Computed values

* InGaS2 [R3m], +0.5% uniaxial strain along [0001]: r²SCAN+D3(BJ) average lateral strain -0.034 %
* hexagonal BaPtZn intermetallic [P6₃/mmc, #194], -1% strain applied along the [112̄0] axis: r2SCAN meta-GGA average lateral strain 0.412 %
* wurtzite indium arsenide, -0.8% strain applied along the [0001] axis: r2SCAN meta-GGA average lateral strain 0.173 %
* chalcopyrite AgInSe2 [I-42d], -1.5% uniaxial strain along [110]: HSE06 hybrid DFT average lateral strain 0.521 %